DFT results

- Mg2PdIn (P4/mmm): r2SCAN dip position in the reflection spectrum 440 nm, reflectance at the dip 66 %
- YScNiRu (#99): r2SCAN dip position in the reflection spectrum 470 nm, reflectance at the dip 41 %
- Mg4Sn5 (#139): r2SCAN dip position in the reflection spectrum 600 nm, reflectance at the dip 77 %
- Y4SiS3 (#139): r2SCAN dip position in the reflection spectrum 690 nm, reflectance at the dip 24 %
- ScIrPtGa (#47): r2SCAN dip position in the reflection spectrum 550 nm, reflectance at the dip 47 %
- Y4PTe3 (#139): r²SCAN+rVV10 dip position in the reflection spectrum 580 nm, reflectance at the dip 13 %
- Mg3Ag4 (#148): r2SCAN dip position in the reflection spectrum 560 nm, reflectance at the dip 61 %
- ScRu2Sn (#123): r2SCAN dip position in the reflection spectrum 400 nm, reflectance at the dip 41 %
- Ba2CaIr (#71): r²SCAN+rVV10 dip position in the reflection spectrum 530 nm, reflectance at the dip 37 %
- NbCo4Ga (#216): r2SCAN dip position in the reflection spectrum 490 nm, reflectance at the dip 50 %
- Co2GeS4 (#227): r2SCAN dip position in the reflection spectrum 470 nm, reflectance at the dip 29 %
- Sc5Ru4Sn (P4/mmm): r2SCAN dip position in the reflection spectrum 470 nm, reflectance at the dip 42 %
- Y3Ir2In3 (#189): r2SCAN dip position in the reflection spectrum 420 nm, reflectance at the dip 44 %
- Er2Au2In (#127): r2SCAN dip position in the reflection spectrum 480 nm, reflectance at the dip 45 %
- Sc2MgRu (#123): r2SCAN dip position in the reflection spectrum 390 nm, reflectance at the dip 42 %
- ThSe (Fm-3m): r²SCAN+rVV10 dip position in the reflection spectrum 440 nm, reflectance at the dip 20 %
- YbMgTl2 (#225): r2SCAN dip position in the reflection spectrum 430 nm, reflectance at the dip 43 %
- ZrTaAlC (#187): r2SCAN dip position in the reflection spectrum 400 nm, reflectance at the dip 41 %
- Pd2AgGa2 (#127): r2SCAN dip position in the reflection spectrum 660 nm, reflectance at the dip 47 %
- Sc3CoAl3Ge2 (#189): r2SCAN dip position in the reflection spectrum 550 nm, reflectance at the dip 47 %
- Ca3AuIn3Sn2 (#189): r2SCAN dip position in the reflection spectrum 450 nm, reflectance at the dip 53 %
- Sr2LaZn3 (#65): r2SCAN dip position in the reflection spectrum 610 nm, reflectance at the dip 59 %
- Sc2Ir3Ga (P-3m1): r2SCAN dip position in the reflection spectrum 410 nm, reflectance at the dip 36 %
- NbVFe4 (#216): r2SCAN dip position in the reflection spectrum 390 nm, reflectance at the dip 51 %